Calculated properties

ordered ZnSn<sub>0.5</sub>Ge<sub>0.5</sub>P<sub>2</sub> in I-4 was studied in r2SCAN+rVV10, where its shear modulus equals 49 GPa and its Young's modulus equals 121 GPa.

barium rhodium germanide (Ba<sub>3</sub>Rh<sub>4</sub>Ge<sub>16</sub>) in I4/mmm was studied in r2SCAN+rVV10, where its shear modulus equals 26 GPa and its Young's modulus equals 71 GPa.